[HSE06] an O vacancy with added 2 H near the interface of amorphous HfO2 on amorphous InGaZn4O7, 1.8 Å into the amorphous InGaZn4O7 from interface 1 (remark: one site in one model; a lower structure may be missing; the passivant doesn't stay bonded at the defect; not checked against measurements): binding energy (positive if bound) relative to 2 separate atoms of interstitial H 5.8 Å into the amorphous InGaZn4O7 (Fermi level at the VBM of amorphous InGaZn4O7) = 0.68 eV, binding energy (positive if bound) relative to 2 separate atoms of interstitial H 5.8 Å into the amorphous InGaZn4O7 (Fermi level at the CBM of amorphous InGaZn4O7) = 0.68 eV